crystal & space group & case & theory & remark & ΔEf [eV/atom] \\
\hline
CaPb2Br6 & C2/m & ultrathin sheet, 1 layer & DFT-LDA & doubtful: it includes the strain energy of another functional's geometry & -1.5 \\
Cs2AgCoI2Cl4 & C2/m & - & HSE06 hybrid DFT & - & -1.2 \\
Cr4AgZnTe4Se4 & Imm2 & - & HSE06 hybrid DFT & doubtful: it includes the strain energy of another functional's geometry & -0.6 \\
RhAuGa3 & C2/m & - & r2SCAN meta-GGA & - & -0.3 \\